According to DFT (PBEsol), Nb4C3N2 in C2/m has a mean distance from N to its 4 nearest neighbours of 2.160 Å and a mean distance from C to its 4 nearest neighbours of 2.160 Å. At the DFT (PBE) level, Ga2AlAsNP in C2221 shows a mean distance from N to its 4 nearest neighbours of 2.005 Å.